compound & space group & case & functional & result \\
\hline
SnTaNbO6 & Cm & (010) surface, 7.7 Å film & mBEEF & CBM depth below vacuum 3.61 eV \\
Y$_{3}$SeS$_{2}$ & P$\bar{3}$m1 & neutral point defect S$_{\mathrm{i}}$, simulation box of 24 atoms & r²SCAN & DOS near E$_{F}$ (about ±0.4 eV) 0.407 states/eV per atom \\
Ir$_{3}$Ti (0001) surface & P6$_{3}$/mmc & 8.8 Å thick layer & HSE06 & WF 4.76 eV \\
Cs2K2Zn4SbP3 & Cm & - & PET-MAD-S 1.6 (machine-learned potential) & formation energy from the elements -0.54 eV atom⁻¹ \\